DFT results

| Crystal | System | Theory | Remark | Oxygen 1s ionisation energy referred to the adsorbate-free surface's vacuum level after calibration against a single measured line [eV] | EB(O 1s) − EB(substrate O 1s) [eV] |
|---|---|---|---|---|---|
| amorphous SiO2 with 4.1 OH per nm² | O atom (in a molecule with no bond to the surface; bonded to C; one of 2 alike) of intact adsorbed RuCpEt(CO)2, coverage 0.69 per nm² | HSE06 ΔSCF on r2SCAN+rVV10 geometries | its lab check passed, but had no case like this; one small patch, and a learned potential made the glass; the surface is metastable, as it has a lower form | 538.29 | 0.12 |